Computed values

Fe2CoPd [P4/mmm] / optB88-vdW / net magnetic moment 1.9 μB/atom
MnNi3F8 [P2/m], -2.4% biaxial strain in the (001) plane, other dimensions held / PBEsol / net magnetic moment 0.2 μB/atom
MnRuAs [P-62m, #189] / LDA / net magnetic moment 1.3 μB/atom; vs observed: saturation moment per atom = 1.3 μB (Fe2P type)
SnReS4 [P3m1, #156], at 1 GPa / LAK / net magnetic moment 0.2 μB/atom
VSnS2Se2, sheet, +0.75% uniaxial strain in its plane, at right angles to a shortest lattice vector / AM05 / net magnetic moment 0.1 μB/atom
Mo3VS7Se [P3m1, #156], -1.5% biaxial strain in the (0001) plane, other dimensions held / LDA / net magnetic moment 0.0 μB/atom
Cs4Co3NiF12 [I4/mmm] / r²SCAN / net magnetic moment 0.1 μB/atom
Sc5Mn4Si6 [Immm, #71] / PBE / net magnetic moment 0.6 μB/atom
Fe4WTeO12 [Cmmm] / HSEsol / net magnetic moment 0.2 μB/atom
CrGaS2Cl2 [Pmm2], on the lattice of CrGaS2Br2 / rev-vdW-DF2 / net magnetic moment 0.5 μB/atom
Fe5ZnO8 [F-43m], -2.4% uniaxial strain along [110] / PBE / net magnetic moment 1.0 μB/atom; vs observed: unstrained Zn0.5Fe2.5O4 (alloy, spinel, Fd-3m): saturation moment per atom = 0.829 μB
cesium trichlorocobaltate(II) [P6_3/mmc, #194] / HSE03 / net magnetic moment 0.6 μB/atom